First-principles data

MACE-MPA-0 (machine-learned potential) predicts that TiNbSi4 (space group I4/mmm) has a lowest optical phonon at the zone centre (negative if imaginary) of -125.5 cm⁻¹.
PET-OMat-S (machine-learned potential) predicts that Al5P2As3 (space group Cm) has a shear modulus (Hill average) of 41.97 GPa and a Young's modulus (Hill average) of 105.6 GPa.